Computed values

- amorphous Ga-Zn mixed oxide with a molar Ga-to-Zn ratio of 5:1, O atom (bonded to 3 Ga; 3.19 Å from the defect) at an O vacancy (charge +2; the missing O was bonded to 3 Ga; nearest metals Ga at 1.9 Å, Ga at 2.6 Å, Ga at 2.8 Å, Ga at 3.0 Å and Ga at 3.0 Å): r2SCAN (remark: not checked against measurements; a learned potential made the glass; includes a lasting rearrangement of the glass; without the cell's charged background, about 0.2 eV higher per unit of positive charge; with the core hole its sign may differ) initial-state contribution to the O 1s binding energy shift from the average over O atoms in the defect-free film 0.36 eV, initial-state O 1s core-level binding energy shift relative to the same atom in the defect-free structure 0.07 eV
- single Cu atom adsorbed at the B step edge (triangular microfacet) of Ag(111): transition-state theory on r2SCAN+rVV10 (remark: this method missed its lab check on barriers; only a scale, as the barrier is under 3 kT) hop frequency per pathway on the terrace at 25 °C 1.1e+11 s⁻¹, hop frequency per pathway on the terrace at 100 °C 1.9e+11 s⁻¹, hop frequency per pathway on the terrace at 250 °C 3.8e+11 s⁻¹, hop frequency per pathway on the terrace at 400 °C 5.5e+11 s⁻¹
- amorphous Al₂O₃ film on amorphous InGaZnO₄, Al atom (bonded to 3 O at 1.70 to 1.78 Å and 1 F at 1.76 Å; bonded to the added F; 2.0 Å into the amorphous Al2O3 from the interface) at an O vacancy with added H and F (charge +2; 0.1 Å into the amorphous Al2O3 from the interface) in a stack: PBEsol ΔSCF on HSE06 geometries (remark: atoms' shifts narrowly missed their lab check; one small model of the interface; includes a wider rearrangement of the stack; the frozen core made Al's shifts 12% off in test molecules) Al 2p core-electron binding energy shift (ΔCEBE), zeroed at the interior average of the amorphous Al₂O₃ film without the defect 0.77 eV, ΔE_init(Al 2p) relative to the mean binding energy inside defect-free a-Al₂O₃ 0.68 eV, final-state contribution to the Al 2p core-level shift relative to the mean line inside defect-free amorphous Al₂O₃ 0.09 eV
- amorphous In-Ga-Zn-O (In:Ga:Zn = 3:2:1), O atom (bonded to 3 In and 1 Ga; to 3 In without the defect; 2.24 Å from the defect) at an O vacancy holding two H (charge +2; as one H on metal and a hydroxyl; the missing O was bonded to 1 In, 1 Ga and 1 Zn; nearest metals Zn at 1.9 Å, Ga at 1.9 Å, In at 2.3 Å, Ga at 3.3 Å and In at 3.7 Å): r2SCAN (remark: such values missed their lab check; a learned potential made the glass) ¹⁷O quadrupolar coupling constant C_Q -1.83 MHz, EFG asymmetry parameter η 0.38
- α-cristobalite SiO2(101) with 4.9 single silanols per nm², reaction O-SiHCl2* + O → O-SiCl2* + OH (hydrogen abstraction by a radical; following O-H* + SiHCl3 → O-SiHCl2* + HCl; the grafted Si is bonded to one O of the surface), 1.63 nm² cell: RPBE//r2SCAN+rVV10 (remark: not checked against measurements; other bonds change too) reaction energy from separated reactants to separated products -0.33 eV
- amorphous In-Ga-Zn-O (In:Ga:Zn = 1:2:1), O atom (neighbours Ga at 1.86 Å (which has 4 O), Ga at 1.88 Å (4 O), Zn at 2.08 Å (4 O)), defect-free cell from quench 5, reconstructed into a lower-energy geometry, 1 eV spectral smearing, energy scale anchored to the experimental peak of ZnO: LAK with a full core hole on r2SCAN geometries (remark: not checked against measurements; a learned potential made the glass) O K-edge absorption cross section at the 1st of 2 peaks 1.25 Mb, oxygen K-edge photoabsorption cross section at peak 2 of 2 0.69 Mb
- amorphous In-Ga-Zn-O (In:Ga:Zn = 3:1:1), Ga atom (bonded to 5 O; 2.69 Å from the defect) at interstitial H (charge +1; as a hydroxyl; nearest metals In at 2.6 Å, Ga at 2.7 Å, In at 2.7 Å, In at 2.8 Å and In at 2.8 Å): HSE06 on r2SCAN geometries (remark: such values missed their lab check; a learned potential made the glass) quadrupole interaction constant C_Q of the ⁷¹Ga nucleus 10.3 MHz
- isolated Al adatom at a close-packed step edge of V(110): transition-state theory on RPBE with PBEsol's prefactor (remark: the same calculation in r2SCAN+rVV10 missed its lab check on barriers; the program warned about an electronic state) hop frequency per pathway on the terrace at 25 °C 2.6e+10 s⁻¹, hop frequency per pathway on the terrace at 100 °C 6.5e+10 s⁻¹
- SiHCl₃* → SiHCl₂* + Cl* on Mo-precovered, Si-terminated tetragonal MoSi₂(112) (19.4 Mo/nm²), supercell area of 1.24 nm²: harmonic transition-state theory on rev-vdW-DF2 (remark: this method missed its lab check on clean surfaces' barriers; an adsorbed state may be short-lived; it may split as it lands; no saddle was found on the path; further bonds break past the saddle) log10 k_fwd (s⁻¹) at 200 °C 10.0, log10 k_fwd (s⁻¹) at 300 °C 10.6, log10 k_fwd (s⁻¹) at 400 °C 11.0
- solid Os(C14H15)(C5Me5) (C14H15 has SMILES Cc1c2c(c(C)[c-]3cccc13)CCC2), molecular crystal, space group P-1, 2 formula units per primitive cell, hypothetical packing copied from the Ru analogue: rev-vdW-DF2 (remark: this method missed its lab check on differences between like compounds; probably too high, as the crystal has no thermal expansion or disorder) Δ_subS at 298 K and 1 bar 241 J/(mol K)
- bare Ru(0001), band of the symmetric Mo-Cl stretch of Cl bonded to Mo and Ru (one mode per cell) at the reacting site after the step MoCl3* → MoCl2* + Cl* (earlier: MoCl5 dissociates at its bond to Cl, then the fragment gives Cl to the face), 1.0 nm² cell: PBEsol (remark: other bonds also changed, which the equation doesn't show; the product may have lower forms) average length of the stretching bonds 2.337 Å
- amorphous In-Zn mixed oxide with a molar In-to-Zn ratio of 1:3, 81 O atoms, non-defective cell, melt-quench realization 5: HSE06 on r2SCAN geometries (remark: such values missed their lab check; a learned potential made the glass) all-site mean magnitude of C_Q (e²qQ/h) for ¹⁷O 2.48 MHz, average absolute nuclear quadrupole coupling constant (C_Q) of ¹⁷O for the 9 sites with 3-fold metal coordination 4.10 MHz, average absolute nuclear quadrupole coupling constant (C_Q) of ¹⁷O for the 68 sites with 4-fold metal coordination 2.28 MHz, average absolute nuclear quadrupole coupling constant (C_Q) of ¹⁷O for the 4 sites with 5-fold metal coordination 2.22 MHz